Computed values

| compound | symmetry | theory | remark | highest phonon wavenumber at q = 0 (without LO–TO splitting) [cm⁻¹] |
|---|---|---|---|---|
| Mg8Al | I4/mmm, No. 139 | PBEsol | without LO-TO splitting | 242 |